First-principles data

At the LDA level, the hcp titanium (0001) surface (t_film = 11.3 Å) shows a surface energy γ of 2.21 J m-2. As measured, Ti (P63/mmc) has a mean surface energy of 1.7 J/m².

At the RPBE level, the β-nickel monoaluminide (110) surface (t_film = 12.2 Å) shows a mean density of states in a window of roughly ±0.2 eV centred on EF of 0.478 states/eV per atom.

At the PBEsol level, a P substitutional on C in T2-Al2MgC2 (25% P-doped) shows a lattice parameter a of 3.453 Å, a c lattice constant of 6.271 Å, a mean dopant–neighbour distance over the 4 closest atoms of 2.397 Å and a relative change in volume per atom of 13.72 %.

According to r2SCAN, a 2D sheet of BiSbSeTe2 has an ionization potential (IP) of 5.36 eV.

According to PBEsol, Zr2PbSiO8 in I-4m2 has a volume of 12.4 A^3/atom.

At the PBE level, the (001) surface of ZrSi2 in Cmcm (5.5 Å film) shows a WF of 4.28 eV. In the lab, ZrSi2 (Cmcm) shows a work function of 3.95 eV.

According to LAK, the Al2AsSb (11-20) surface in R3m (t_film = 8.5 Å) has an E_vac − E_CBM of 3.94 eV.

According to AM05, IrRuGeSi in P4mm has a mean density of states in a window of roughly ±0.2 eV centred on EF of 0.466 states/eV per atom.

According to PBEsol, a neutral Zr-site vacancy in zircon-type ZrSiO4 (supercell of 36 atoms) has a mean outward relaxation of the nearest neighbours around the defect of 0.141 Å and a largest displacement of a host atom of 0.183 Å.

At the PBEsol level, a Zn substitutional on In in CuInS2 (copper indium sulfide) in P63/mmc (substituted fraction x = 1/8) shows a lattice parameter a of 3.829 Å, a c lattice constant of 13.88 Å, a mean dopant–neighbour distance over the 6 closest atoms of 2.517 Å and a relative change in volume per atom of -1.828 %.

At the PBE level, a 2D sheet of Bi2ScSbTe6 in Cm (1 monolayer) (remark: doubtful: it includes the strain energy of another functional's geometry) shows a ΔHf of -0.43 eV/atom.

At the PBEsol level, the (100) surface of RuCoGeSi in P21 (13.9 Å film) shows a magnetic moment per atom of 0.07 μB per atom.